## monoclinic hafnium oxide, Mn_{Hf} center, charge +1, spin 2, about C1 symmetry, nucleus: O with 3 Hf at 2.14 to 2.19 Å, 2.87 Å from the atom with the most spin
DFT-HSE06 results
remark: the ground state is unsure
PAW-sphere p spin population of the atom: 0.627 electrons

## Ta₂Se₈I [I422], r2SCAN structure
r²SCAN with spin–orbit coupling results
remark: without dispersion, so weakly bound layers or chains may lie too far apart
areal ballistic conductance for transport normal to the (001) plane: 0.116 ×10¹⁵ S/m²
areal ballistic conductance for transport normal to the (100) plane: 0.00992 ×10¹⁵ S/m²
areal ballistic conductance for transport normal to the (110) plane: 0.0110 ×10¹⁵ S/m²
areal ballistic conductance for transport normal to the (101) plane: 0.0700 ×10¹⁵ S/m²
areal ballistic conductance for transport normal to the (111) plane: 0.0547 ×10¹⁵ S/m²